Simulation summary

When hole-type charge carriers in Bi1 O11 Sr2 V3 (P-1) is calculated with HSE06 with spin–orbit coupling (remark: The holes are so heavy that they may hop rather than move in bands, which the calculation assumes), the Seebeck coefficient at room temperature and a carrier concentration of 1e+18 cm⁻³ is 685 μV K⁻¹, the Seebeck coefficient at room temperature and a carrier concentration of 1e+19 cm⁻³ is 486 μV K⁻¹, the Seebeck coefficient at room temperature and a carrier concentration of 1e+20 cm⁻³ is 288 μV K⁻¹ and the Seebeck coefficient at room temperature and a carrier concentration of 1e+21 cm⁻³ is 88 μV K⁻¹.
When n-type carriers in Ge1 O1 Se1 (P21/c) is calculated with HSE06 with spin–orbit coupling, the Seebeck coefficient at room temperature and a carrier concentration of 1e+18 cm⁻³ is -395 μV K⁻¹, the Seebeck coefficient at room temperature and a carrier concentration of 1e+19 cm⁻³ is -209 μV K⁻¹ and the Seebeck coefficient at room temperature and a carrier concentration of 1e+20 cm⁻³ is -80 μV K⁻¹.
We ran HSE06 with spin–orbit coupling on hole-type charge carriers in Pb1 Sn1 Te2 (P4/mmm) and found that its Seebeck coefficient at room temperature and a carrier concentration of 1e+18 cm⁻³ is 54 μV K⁻¹, its Seebeck coefficient at room temperature and a carrier concentration of 1e+19 cm⁻³ is 120 μV K⁻¹, its Seebeck coefficient at room temperature and a carrier concentration of 1e+20 cm⁻³ is 42 μV K⁻¹ and its Seebeck coefficient at room temperature and a carrier concentration of 1e+21 cm⁻³ is 41 μV K⁻¹.
When holes in AgIn(SO4)2 (C2/m) is calculated with HSE06 with spin–orbit coupling (remark: The holes are so heavy that they may hop rather than move in bands, which the calculation assumes), the Seebeck coefficient at room temperature and a carrier concentration of 1e+18 cm⁻³ is 777 μV K⁻¹, the Seebeck coefficient at room temperature and a carrier concentration of 1e+19 cm⁻³ is 579 μV K⁻¹, the Seebeck coefficient at room temperature and a carrier concentration of 1e+20 cm⁻³ is 380 μV K⁻¹ and the Seebeck coefficient at room temperature and a carrier concentration of 1e+21 cm⁻³ is 181 μV K⁻¹.
When n-type carriers in Hg3 S4 Zn1 (P-43m) is calculated with r²SCAN with spin–orbit coupling (remark: The undoped crystal's own electrons and holes change the coefficient by 10 μV/K or more up to 10¹⁸ per cm³ at 600 K and up to 10¹⁸ at 900 K, and the second set's often at heavier doping and lower temperature too. Those values hang on the gap, and on giving electrons and holes the same relaxation time. r2SCAN usually makes a gap too narrow. HSE06 gives these bands a gap of 1.04 eV), the Seebeck coefficient at room temperature and a carrier concentration of 1e+18 cm⁻³ is -156 μV K⁻¹ and the Seebeck coefficient at room temperature and a carrier concentration of 1e+19 cm⁻³ is -53 μV K⁻¹.
We ran r²SCAN with spin–orbit coupling on hole-type charge carriers in Ca2 O8 Pt3 (R-3m) (remark: The undoped crystal's own electrons and holes change the coefficient by 10 μV/K or more up to 10¹⁸ per cm³ at 900 K, and the second set's often at heavier doping and lower temperature too. Those values hang on the gap, and on giving electrons and holes the same relaxation time. r2SCAN usually makes a gap too narrow. HSE06 gives these bands a gap of 2.98 eV) and found that its Seebeck coefficient at room temperature and a carrier concentration of 1e+18 cm⁻³ is 647 μV K⁻¹, its Seebeck coefficient at room temperature and a carrier concentration of 1e+19 cm⁻³ is 449 μV K⁻¹, its Seebeck coefficient at room temperature and a carrier concentration of 1e+20 cm⁻³ is 255 μV K⁻¹ and its Seebeck coefficient at room temperature and a carrier concentration of 1e+21 cm⁻³ is 91 μV K⁻¹.
We ran r²SCAN with spin–orbit coupling on hole-type charge carriers in Ga2 S1 Se2 (Cc) and found that its Seebeck coefficient at room temperature and a carrier concentration of 1e+18 cm⁻³ is 546 μV K⁻¹, its Seebeck coefficient at room temperature and a carrier concentration of 1e+19 cm⁻³ is 350 μV K⁻¹, its Seebeck coefficient at room temperature and a carrier concentration of 1e+20 cm⁻³ is 172 μV K⁻¹ and its Seebeck coefficient at room temperature and a carrier concentration of 1e+21 cm⁻³ is 61 μV K⁻¹.
We ran r²SCAN with spin–orbit coupling on electrons in Ba2NCl (R-3m) (remark: The undoped crystal's own electrons and holes change the coefficient by 10 μV/K or more up to 10¹⁸ per cm³ at 900 K, and the second set's often at heavier doping and lower temperature too. Those values hang on the gap, and on giving electrons and holes the same relaxation time. r2SCAN usually makes a gap too narrow. HSE06 gives these bands a gap of 1.88 eV) and found that its Seebeck coefficient at room temperature and a carrier concentration of 1e+18 cm⁻³ is -530 μV K⁻¹, its Seebeck coefficient at room temperature and a carrier concentration of 1e+19 cm⁻³ is -334 μV K⁻¹, its Seebeck coefficient at room temperature and a carrier concentration of 1e+20 cm⁻³ is -152 μV K⁻¹ and its Seebeck coefficient at room temperature and a carrier concentration of 1e+21 cm⁻³ is -41 μV K⁻¹.
When hole-type charge carriers in cubic perovskite KMgH3 is calculated with HSE06 with spin–orbit coupling, the Seebeck coefficient at room temperature and a carrier concentration of 1e+18 cm⁻³ is 557 μV K⁻¹, the Seebeck coefficient at room temperature and a carrier concentration of 1e+19 cm⁻³ is 360 μV K⁻¹, the Seebeck coefficient at room temperature and a carrier concentration of 1e+20 cm⁻³ is 174 μV K⁻¹ and the Seebeck coefficient at room temperature and a carrier concentration of 1e+21 cm⁻³ is 52 μV K⁻¹.
When n-type carriers in Cs1 O3 V1 (Pbcm) is calculated with r²SCAN with spin–orbit coupling (remark: The electrons are so heavy that they may hop rather than move in bands, which the calculation assumes), the Seebeck coefficient at room temperature and a carrier concentration of 1e+18 cm⁻³ is -770 μV K⁻¹, the Seebeck coefficient at room temperature and a carrier concentration of 1e+19 cm⁻³ is -571 μV K⁻¹, the Seebeck coefficient at room temperature and a carrier concentration of 1e+20 cm⁻³ is -374 μV K⁻¹ and the Seebeck coefficient at room temperature and a carrier concentration of 1e+21 cm⁻³ is -181 μV K⁻¹.
We ran r²SCAN with spin–orbit coupling on hole-type charge carriers in In2 Mg3 S6 (R3) and found that its Seebeck coefficient at room temperature and a carrier concentration of 1e+18 cm⁻³ is 618 μV K⁻¹, its Seebeck coefficient at room temperature and a carrier concentration of 1e+19 cm⁻³ is 420 μV K⁻¹, its Seebeck coefficient at room temperature and a carrier concentration of 1e+20 cm⁻³ is 229 μV K⁻¹ and its Seebeck coefficient at room temperature and a carrier concentration of 1e+21 cm⁻³ is 78 μV K⁻¹.
We ran r²SCAN with spin–orbit coupling on electrons in FeP4 (C2221) (remark: The undoped crystal's own electrons and holes change the coefficient by 10 μV/K or more up to 10¹⁸ per cm³ at 900 K, and the second set's often at heavier doping and lower temperature too. Those values hang on the gap, and on giving electrons and holes the same relaxation time. r2SCAN usually makes a gap too narrow. HSE06 gives these bands a gap of 1.81 eV) and found that its Seebeck coefficient at room temperature and a carrier concentration of 1e+18 cm⁻³ is -540 μV K⁻¹, its Seebeck coefficient at room temperature and a carrier concentration of 1e+19 cm⁻³ is -347 μV K⁻¹, its Seebeck coefficient at room temperature and a carrier concentration of 1e+20 cm⁻³ is -186 μV K⁻¹ and its Seebeck coefficient at room temperature and a carrier concentration of 1e+21 cm⁻³ is -87 μV K⁻¹.
When electrons in SrTi2O5 (C2) is calculated with r²SCAN with spin–orbit coupling, the Seebeck coefficient at room temperature and a carrier concentration of 1e+18 cm⁻³ is -516 μV K⁻¹, the Seebeck coefficient at room temperature and a carrier concentration of 1e+19 cm⁻³ is -320 μV K⁻¹, the Seebeck coefficient at room temperature and a carrier concentration of 1e+20 cm⁻³ is -142 μV K⁻¹ and the Seebeck coefficient at room temperature and a carrier concentration of 1e+21 cm⁻³ is -38 μV K⁻¹.
When n-type carriers in B2 Nb1 O6 Rb1 (Pmn21) is calculated with r²SCAN with spin–orbit coupling, the Seebeck coefficient at room temperature and a carrier concentration of 1e+18 cm⁻³ is -534 μV K⁻¹, the Seebeck coefficient at room temperature and a carrier concentration of 1e+19 cm⁻³ is -339 μV K⁻¹, the Seebeck coefficient at room temperature and a carrier concentration of 1e+20 cm⁻³ is -166 μV K⁻¹ and the Seebeck coefficient at room temperature and a carrier concentration of 1e+21 cm⁻³ is -63 μV K⁻¹.
We ran r²SCAN with spin–orbit coupling on n-type carriers in Bi3 S6 Sc1 (R-3) (remark: The undoped crystal's own electrons and holes change the coefficient by 10 μV/K or more up to 10¹⁸ per cm³ at 900 K, and the second set's often at heavier doping and lower temperature too. Those values hang on the gap, and on giving electrons and holes the same relaxation time. r2SCAN usually makes a gap too narrow. HSE06 gives these bands a gap of 1.78 eV) and found that its Seebeck coefficient at room temperature and a carrier concentration of 1e+18 cm⁻³ is -604 μV K⁻¹, its Seebeck coefficient at room temperature and a carrier concentration of 1e+19 cm⁻³ is -406 μV K⁻¹, its Seebeck coefficient at room temperature and a carrier concentration of 1e+20 cm⁻³ is -215 μV K⁻¹ and its Seebeck coefficient at room temperature and a carrier concentration of 1e+21 cm⁻³ is -45 μV K⁻¹.
When electrons in Li2PtH2 (Immm) is calculated with HSE06 with spin–orbit coupling, the Seebeck coefficient at room temperature and a carrier concentration of 1e+18 cm⁻³ is 5 μV K⁻¹, the Seebeck coefficient at room temperature and a carrier concentration of 1e+19 cm⁻³ is 6 μV K⁻¹, the Seebeck coefficient at room temperature and a carrier concentration of 1e+20 cm⁻³ is 6 μV K⁻¹ and the Seebeck coefficient at room temperature and a carrier concentration of 1e+21 cm⁻³ is 11 μV K⁻¹.
We ran r²SCAN with spin–orbit coupling on n-type carriers in half-Heusler ScPdSb (remark: The undoped crystal's own electrons and holes change the coefficient by 10 μV/K or more up to 10¹⁸ per cm³ at 300 K, up to 10¹⁹ at 600 K and up to 10²⁰ at 900 K, and the second set's often at heavier doping and lower temperature too. Those values, of which some even have their sign reversed, hang on the gap, and on giving electrons and holes the same relaxation time. HSE06 gives these bands a gap of 0.40 eV) and found that its Seebeck coefficient at room temperature and a carrier concentration of 1e+18 cm⁻³ is -515 μV K⁻¹, its Seebeck coefficient at room temperature and a carrier concentration of 1e+19 cm⁻³ is -415 μV K⁻¹, its Seebeck coefficient at room temperature and a carrier concentration of 1e+20 cm⁻³ is -222 μV K⁻¹ and its Seebeck coefficient at room temperature and a carrier concentration of 1e+21 cm⁻³ is -67 μV K⁻¹.
When hole-type charge carriers in O2 Rb1 Tl1 (R-3m) is calculated with r²SCAN with spin–orbit coupling (remark: The undoped crystal's own electrons and holes change the coefficient by 10 μV/K or more up to 10¹⁸ per cm³ at 900 K, and the second set's often at heavier doping and lower temperature too. Those values hang on the gap, and on giving electrons and holes the same relaxation time. r2SCAN usually makes a gap too narrow. HSE06 gives these bands a gap of 2.02 eV), the Seebeck coefficient at room temperature and a carrier concentration of 1e+18 cm⁻³ is 756 μV K⁻¹, the Seebeck coefficient at room temperature and a carrier concentration of 1e+19 cm⁻³ is 558 μV K⁻¹, the Seebeck coefficient at room temperature and a carrier concentration of 1e+20 cm⁻³ is 364 μV K⁻¹ and the Seebeck coefficient at room temperature and a carrier concentration of 1e+21 cm⁻³ is 189 μV K⁻¹.
When hole-type charge carriers in huntite-type YGa3(BO3)4 is calculated with HSE06 with spin–orbit coupling, the Seebeck coefficient at room temperature and a carrier concentration of 1e+18 cm⁻³ is 755 μV K⁻¹, the Seebeck coefficient at room temperature and a carrier concentration of 1e+19 cm⁻³ is 557 μV K⁻¹, the Seebeck coefficient at room temperature and a carrier concentration of 1e+20 cm⁻³ is 358 μV K⁻¹ and the Seebeck coefficient at room temperature and a carrier concentration of 1e+21 cm⁻³ is 156 μV K⁻¹.
When n-type carriers in Ge1 K1 Na1 O3 (Pna21) is calculated with r²SCAN with spin–orbit coupling, the Seebeck coefficient at room temperature and a carrier concentration of 1e+18 cm⁻³ is -388 μV K⁻¹, the Seebeck coefficient at room temperature and a carrier concentration of 1e+19 cm⁻³ is -199 μV K⁻¹ and the Seebeck coefficient at room temperature and a carrier concentration of 1e+20 cm⁻³ is -61 μV K⁻¹.
When hole-type charge carriers in As1 N1 Sr4 Te1 (Cmcm) is calculated with r²SCAN with spin–orbit coupling (remark: The undoped crystal's own electrons and holes change the coefficient by 10 μV/K or more up to 10¹⁸ per cm³ at 600 K and up to 10¹⁹ at 900 K, and the second set's often at heavier doping and lower temperature too. Those values hang on the gap, and on giving electrons and holes the same relaxation time. r2SCAN usually makes a gap too narrow. HSE06 gives these bands a gap of 1.13 eV), the Seebeck coefficient at room temperature and a carrier concentration of 1e+18 cm⁻³ is 498 μV K⁻¹, the Seebeck coefficient at room temperature and a carrier concentration of 1e+19 cm⁻³ is 305 μV K⁻¹, the Seebeck coefficient at room temperature and a carrier concentration of 1e+20 cm⁻³ is 140 μV K⁻¹ and the Seebeck coefficient at room temperature and a carrier concentration of 1e+21 cm⁻³ is 39 μV K⁻¹.
When hole-type charge carriers in In1 Se3 Te1 (P21/m) is calculated with HSE06 with spin–orbit coupling, the Seebeck coefficient at room temperature and a carrier concentration of 1e+18 cm⁻³ is 1 μV K⁻¹, the Seebeck coefficient at room temperature and a carrier concentration of 1e+19 cm⁻³ is 1 μV K⁻¹, the Seebeck coefficient at room temperature and a carrier concentration of 1e+20 cm⁻³ is 2 μV K⁻¹ and the Seebeck coefficient at room temperature and a carrier concentration of 1e+21 cm⁻³ is 20 μV K⁻¹.
We ran r²SCAN with spin–orbit coupling on n-type carriers in Ge3 Si13 (P1) (remark: The undoped crystal's own electrons and holes change the coefficient by 10 μV/K or more up to 10¹⁹ per cm³ at 900 K, and the second set's often at heavier doping and lower temperature too. Those values hang on the gap, and on giving electrons and holes the same relaxation time. r2SCAN usually makes a gap too narrow. HSE06 gives these bands a gap of 1.07 eV) and found that its Seebeck coefficient at room temperature and a carrier concentration of 1e+18 cm⁻³ is -504 μV K⁻¹, its Seebeck coefficient at room temperature and a carrier concentration of 1e+19 cm⁻³ is -308 μV K⁻¹, its Seebeck coefficient at room temperature and a carrier concentration of 1e+20 cm⁻³ is -128 μV K⁻¹ and its Seebeck coefficient at room temperature and a carrier concentration of 1e+21 cm⁻³ is -38 μV K⁻¹.
When holes in CdZnTe2 (Cm) is calculated with HSE06 with spin–orbit coupling, the Seebeck coefficient at room temperature and a carrier concentration of 1e+18 cm⁻³ is 432 μV K⁻¹, the Seebeck coefficient at room temperature and a carrier concentration of 1e+19 cm⁻³ is 249 μV K⁻¹, the Seebeck coefficient at room temperature and a carrier concentration of 1e+20 cm⁻³ is 104 μV K⁻¹ and the Seebeck coefficient at room temperature and a carrier concentration of 1e+21 cm⁻³ is 29 μV K⁻¹.
When hole-type charge carriers in Y2CH2 (P-3m1) is calculated with HSE06 with spin–orbit coupling, the Seebeck coefficient at room temperature and a carrier concentration of 1e+18 cm⁻³ is -32 μV K⁻¹, the Seebeck coefficient at room temperature and a carrier concentration of 1e+19 cm⁻³ is -29 μV K⁻¹ and the Seebeck coefficient at room temperature and a carrier concentration of 1e+20 cm⁻³ is 11 μV K⁻¹.
When electrons in PbHfS3 (Pnma) is calculated with HSE06 with spin–orbit coupling, the Seebeck coefficient at room temperature and a carrier concentration of 1e+18 cm⁻³ is -551 μV K⁻¹, the Seebeck coefficient at room temperature and a carrier concentration of 1e+19 cm⁻³ is -352 μV K⁻¹, the Seebeck coefficient at room temperature and a carrier concentration of 1e+20 cm⁻³ is -158 μV K⁻¹ and the Seebeck coefficient at room temperature and a carrier concentration of 1e+21 cm⁻³ is -51 μV K⁻¹.
When n-type carriers in As1 Mg2 P3 Si2 (C2) is calculated with r²SCAN with spin–orbit coupling, the Seebeck coefficient at room temperature and a carrier concentration of 1e+18 cm⁻³ is -360 μV K⁻¹, the Seebeck coefficient at room temperature and a carrier concentration of 1e+19 cm⁻³ is -174 μV K⁻¹ and the Seebeck coefficient at room temperature and a carrier concentration of 1e+20 cm⁻³ is -54 μV K⁻¹.
When n-type carriers in As4 Cd1 Ge2 Mg1 (I-4) is calculated with r²SCAN with spin–orbit coupling, the Seebeck coefficient at room temperature and a carrier concentration of 1e+18 cm⁻³ is -167 μV K⁻¹, the Seebeck coefficient at room temperature and a carrier concentration of 1e+19 cm⁻³ is -53 μV K⁻¹ and the Seebeck coefficient at room temperature and a carrier concentration of 1e+20 cm⁻³ is -60 μV K⁻¹.
When n-type carriers in Ag1 Ga1 Se3 Zn1 (Cm) is calculated with r²SCAN with spin–orbit coupling (remark: The undoped crystal's own electrons and holes change the coefficient by 10 μV/K or more up to 10¹⁸ per cm³ at 900 K, and the second set's often at heavier doping and lower temperature too. Those values hang on the gap, and on giving electrons and holes the same relaxation time. r2SCAN usually makes a gap too narrow. HSE06 gives these bands a gap of 1.14 eV), the Seebeck coefficient at room temperature and a carrier concentration of 1e+18 cm⁻³ is -214 μV K⁻¹, the Seebeck coefficient at room temperature and a carrier concentration of 1e+19 cm⁻³ is -74 μV K⁻¹ and the Seebeck coefficient at room temperature and a carrier concentration of 1e+20 cm⁻³ is -23 μV K⁻¹.
When holes in Ga4TiO8 (C2/m) is calculated with HSE06 with spin–orbit coupling (remark: The holes are so heavy that they may hop rather than move in bands, which the calculation assumes), the Seebeck coefficient at room temperature and a carrier concentration of 1e+18 cm⁻³ is 709 μV K⁻¹, the Seebeck coefficient at room temperature and a carrier concentration of 1e+19 cm⁻³ is 511 μV K⁻¹, the Seebeck coefficient at room temperature and a carrier concentration of 1e+20 cm⁻³ is 315 μV K⁻¹ and the Seebeck coefficient at room temperature and a carrier concentration of 1e+21 cm⁻³ is 139 μV K⁻¹.
We ran HSE06 with spin–orbit coupling on n-type carriers in In1 Se3 Sn1 (P-1) and found that its Seebeck coefficient at room temperature and a carrier concentration of 1e+18 cm⁻³ is 3 μV K⁻¹, its Seebeck coefficient at room temperature and a carrier concentration of 1e+19 cm⁻³ is 3 μV K⁻¹, its Seebeck coefficient at room temperature and a carrier concentration of 1e+20 cm⁻³ is 3 μV K⁻¹ and its Seebeck coefficient at room temperature and a carrier concentration of 1e+21 cm⁻³ is -2 μV K⁻¹.
When n-type carriers in Janus SnSeS (P3m1) is calculated with r²SCAN with spin–orbit coupling (remark: The undoped crystal's own electrons and holes change the coefficient by 10 μV/K or more up to 10¹⁸ per cm³ at 900 K, and the second set's often at heavier doping and lower temperature too. Those values hang on the gap, and on giving electrons and holes the same relaxation time. r2SCAN usually makes a gap too narrow. HSE06 gives these bands a gap of 1.48 eV), the Seebeck coefficient at room temperature and a carrier concentration of 1e+18 cm⁻³ is -548 μV K⁻¹, the Seebeck coefficient at room temperature and a carrier concentration of 1e+19 cm⁻³ is -351 μV K⁻¹, the Seebeck coefficient at room temperature and a carrier concentration of 1e+20 cm⁻³ is -167 μV K⁻¹ and the Seebeck coefficient at room temperature and a carrier concentration of 1e+21 cm⁻³ is -42 μV K⁻¹.